First-principles data

Compound; Symmetry; Case; Functional; Remark; Result
clean Si(111)-2×2 with adatoms; -; band of the bend of SiH bonded to four Si (2 modes per cell) at the reacting site after the step BH3(g) → BH2* + H* (at an adatom and the nearest rest atom (bare Si and bare Si)), 1.5 nm² cell; r2SCAN+rVV10; the product may have lower forms; "mean harmonic wavenumber weighted by IR intensity 573 1/cm; harmonic band position after H → D exchange 421 1/cm"
beta-Ga2O3; C2/m, monoclinic; Mg in an interstitial position, in the lowest form on its migration path; HSE06; "a rival form or path lies close; not checked against measurements"; "relaxation volume for q = +2, EF at the VBM 16.1 Å^3; relaxation volume for q = +2, EF at the CBM 30.9 Å^3"
amorphous InZnO_x (In/Zn = 1/5); -; O atom (bonded to 1 In and 2 Zn at 1.88 to 2.09 Å), defect-free, quenched sample 1; r2SCAN; "such values missed their lab check; a learned potential made the glass"; "nuclear quadrupole coupling constant C_Q of ¹⁷O 3.78 MHz; electric-field-gradient (EFG) asymmetry η 0.45"
bare NiAl(110); -; "surface Ni atom (bonded to 6 Al and 4 Ni, and to N of the adsorbate; 0.1 Å below the adsorbate-free surface's top heavy atom) beside intact adsorbed NH, coverage 1.08 per nm²"; r2SCAN+rVV10; -; "distance from Ni to its nearest bonded Al neighbour 2.41 Å; d_max(Ni–Al) 2.61 Å; minimum bond distance r_min(Ni–Ni) 2.69 Å; max. Ni-Ni bond distance 2.93 Å; r(Ni_surf–N_ads) 1.96 Å"
wurtzite AlN; P63mc; interstitial Sn, in the lowest form on its migration path; HSE06; "depends on the cell's size; a rival form or path lies close; not checked against measurements"; "lowest eigenvalue of the elastic dipole tensor in charge state 0 (positive for lattice expansion) 31.1 eV; middle principal value of the elastic dipole tensor Pij at q = 0 (positive = expands the crystal) 37.2 eV; elastic dipole tensor, max. principal value (q = 0, > 0 for expansion) 42.0 eV"
amorphous In-Ga-Zn oxide (In:Ga:Zn = 1:1:2); -; "O atom (bonded to 1 Ga and 2 Zn; 2.83 Å from the defect) at an O vacancy holding one H (charge +1; as H on metal; the missing O was bonded to 2 In and 2 Zn; nearest metals Zn at 1.9 Å, In at 2.1 Å, In at 2.5 Å, Zn at 3.0 Å and Ga at 3.4 Å)"; LAK on r2SCAN geometries; "such values missed their lab check; a learned potential made the glass"; nuclear quadrupole coupling constant C_Q of ¹⁷O 4.33 MHz
Hf(NH3)F3/HfN(100) with mixed Hf/N termination; -; -; rev-vdW-DF2; the program warned about an electronic state; "minimum adsorbate–surface Hf–N distance 2.13 Å; shortest adsorbate-surface Hf-Hf bond length 3.05 Å; minimum adsorbate–surface F–Hf distance 2.15 Å; maximum Hf-F bond length within the adsorbate 2.15 Å; d(Hf–N) in the adsorbate 2.30 Å; maximum N-H bond length within the adsorbate 1.05 Å"
methylated amorphous SiO2 (a model of SiOCH), with 2.8 Si-CH3 and 1.4 OH per nm²; -; "reaction O-[C10H23Si]* + Ru(EtCp)2 → O-Ru(EtCp)* + [C10H23Si]EtCp (Ru(EtCp)2 = bis(ethylcyclopentadienyl)ruthenium) at a full inhibitor layer of (dimethylamino)dimethyl(octyl)silane (bound by SiMe2(nOct)(NMe2) + H* → SiC10H23* + C2H7N; 0.7 per nm²), 1.45 nm² cell"; ωB97M-V//r2SCAN+rVV10; "not checked against measurements; a higher saddle may lie on the way; from a constrained structure, not a true saddle; one patch of a glass that a learned potential made; the slab may have a lower form"; "ΔE‡ relative to the separated reactants 2.94 eV; activation energy Ea referenced to the adsorbed state 3.76 eV"
reaction iPr-amd* → CH3CH(CH3)NC(CH2)NCH(CH3)CH3* + H* on Si-terminated CoSi2(111); -; iPr-amd: N,N'-diisopropylacetamidinate; rev-vdW-DF2; this method missed its lab check; activation energy from the adsorbed reactant 0.74 eV
amorphous InGaZnO4; -; "O atom (bonded to 3 In and 1 Zn; 3.93 Å from the defect) at interstitial H (charge -1; as H on metal; nearest metals Zn at 1.6 Å, Ga at 1.8 Å, Ga at 2.7 Å, In at 3.1 Å and Ga at 3.3 Å)"; r2SCAN; "such values missed their lab check; a learned potential made the glass; usually not the lowest form at this charge"; "nuclear quadrupole coupling constant C_Q of ¹⁷O -2.97 MHz; electric-field-gradient (EFG) asymmetry η 0.89"
protolysis reaction MoF6(g) + (CH3)2NNH2(g) → Mo(CH3N(CH3)NH)F5(g) + HF(g); -; -; transition-state theory with Eckart tunneling on ωB97M-V//ωB97X-D3(BJ); this method missed its lab check on rates; "log10 per-collision reaction probability (HPL, 100 °C) -10.5; log10 per-collision reaction probability (HPL, 200 °C) -9.6; log10 per-collision reaction probability (HPL, 300 °C) -9.0; log10 per-collision reaction probability (HPL, 400 °C) -8.6"
δ-ZrH2; Fm-3m, cubic; r2SCAN structure; HSE06; the lattice has imaginary phonons at 295 K in one or more functionals; ρ₀ × λ, isotropic constant electron mean free path 13.4 ×10⁻¹⁶ Ω m²
RhCl(CO)2/RhAl(110) with mixed Al/Rh termination; -; -; rev-vdW-DF2; some starts fell apart, so it may be short-lived; "minimum adsorbate–surface Rh–Al distance 2.37 Å; shortest adsorbate-surface Rh-Rh bond length 2.80 Å; minimum adsorbate–surface C–Rh distance 1.99 Å; minimum adsorbate–surface Cl–Al distance 2.56 Å; minimum adsorbate–surface Cl–Rh distance 2.58 Å; maximum Rh-C bond length within the adsorbate 2.02 Å"
OH⁻-mediated Si–N bond breaking in the Si(OH)3-N(SiH3)2 cluster model of silicon nitride in water; -; 3 further explicit waters, etchant at 1 mol/L, associative path; ωB97M-V/SMD//B3LYP-D4; "this method missed its lab check; the change with temperature is unreliable; ωB97M-V's Si-N barriers are far below those from measured etch rates"; "activation free energy at 80 °C (largest rise from the reactants or any earlier minimum) 69.3 kJ mol⁻¹; log10(k_Eyring/s⁻¹) per bond at 80 °C with 1 mol/L etchant 2.6"
polar orthorhombic ZrO2 whose cation sites are 12.5% Al and 6.25% Ge, with 3.12% of the O sites vacant to compensate; -; stress-free, one quasi-random Zr26Al4Ge2O62 cell, single domain, axis 1 the long one and 3 along the polarization as counted from fluorite; HSE06; "not checked against measurements; the polar phase is strongly distorted"; d33,f (clamped film, along c) -7.44 pm/V
RuCp2 adsorbed on hydroxylated bixbyite In2O3(111), with 3.4 bridging OH per nm²; -; coverage 0.56 per nm², intact; r2SCAN+rVV10; -; d_min(C_ads···In_surf), nonbonded 3.02 Å